{"compound": "CdZnS2", "space_group": "P-4m2", "system": "-1.6% biaxial strain in the (110) plane", "method": "PBEsol", "ε_⊥ (normal to the (110) plane) [%]": 2.149}
{"compound": "Mn2Ga5 intermetallic", "space_group": "No. 127", "system": "+2.4% equibiaxial strain in (110)", "method": "PBEsol", "ε_⊥ (normal to the (110) plane) [%]": -1.154}
{"compound": "molybdenum iron boride Mo2FeB2", "space_group": "No. 127", "system": "+1.6% equibiaxial strain in (110)", "method": "r2SCAN", "ε_⊥ (normal to the (110) plane) [%]": -0.986}
{"compound": "AuCu2Li", "space_group": "I-4m2", "system": "+1.6% biaxial strain in the (110) plane", "method": "r2SCAN", "ε_⊥ (normal to the (110) plane) [%]": -1.103}
{"compound": "Mg3Y4Ag intermetallic", "space_group": "No. 123", "system": "-1% equibiaxial strain in (110)", "method": "r2SCAN", "ε_⊥ (normal to the (110) plane) [%]": 0.529}
{"compound": "MnSn2 intermetallic", "space_group": "No. 140", "system": "+2.4% equibiaxial strain in (110)", "method": "r2SCAN", "ε_⊥ (normal to the (110) plane) [%]": -1.528}
{"compound": "rutile MgF2", "system": "+1% equibiaxial strain in (110)", "method": "r2SCAN", "ε_⊥ (normal to the (110) plane) [%]": -0.371}
{"compound": "stannite Cu2CdSiTe4", "space_group": "I-42m", "system": "+1.2% biaxial strain in the (110) plane", "method": "HSE06", "ε_⊥ (normal to the (110) plane) [%]": -1.087}
{"compound": "TiMo2Al2 intermetallic", "space_group": "No. 127", "system": "-3.6% equibiaxial strain in (110)", "method": "r2SCAN", "ε_⊥ (normal to the (110) plane) [%]": 2.326}
{"compound": "CrRhPd6 intermetallic", "space_group": "No. 123", "system": "-2% equibiaxial strain in (110)", "method": "r2SCAN", "remark": "doubtful", "ε_⊥ (normal to the (110) plane) [%]": 2.744}
{"compound": "La2CoNiCu2Si4", "space_group": "P4mm", "system": "+1.5% biaxial strain in the (110) plane", "method": "r2SCAN", "ε_⊥ (normal to the (110) plane) [%]": -1.371}
{"compound": "Mo3GeSi5", "space_group": "No. 107", "system": "-1% equibiaxial strain in (110)", "method": "r2SCAN", "ε_⊥ (normal to the (110) plane) [%]": 0.337}